Compound	Space group	System	Theory	ΔE vs. competing-phase mixture (BEEF-vdW) [meV/atom]
rhombohedral Ni10Si3O16	No. 166	compare: mixture	BEEF-vdW against the same mixture relaxed again	24
DyCu2In	Fm-3m	compare: mixture	BEEF-vdW against the same mixture	1
tetragonal Ga2Al4Sb3As3	No. 122	compare: mixture	BEEF-vdW against the same mixture relaxed again	45